First-principles data

formula  symmetry  case  functional  remark  result
monoclinic HfO2  P21/c  Ta on Hf's site next to Zr on Hf's site, charge -1, spin 1, about C1 symmetry, nucleus: Hf with 7 O at 2.06 to 2.24 Å, 4.04 Å from the atom with the most spin  DD-PBE0 on HSE06 geometries  hardly checked against measurements for such a metal; the isotropic part lacks core polarization  Hf-177 isotropic HFCC 4.49 MHz; ¹⁷⁷Hf dipolar HFC A_dip (A∥ = A_iso + 2A_dip) 0.36 MHz
van der Waals bilayer of monolayer GaSe-type InS on polar monolayer α-In2Se3-type Ga2Se3  -  GaSe-type InS on the polar layer's sixfold side, polar-layer dipole pointing away from it, 1×1 on 1×1, polar layer strained to fit  optB86b-vdW  not checked against measurements  valence-band maximum (VBM) vs. vacuum above the slab -6.249 eV; E_CBM w.r.t. the vacuum above the top surface -5.373 eV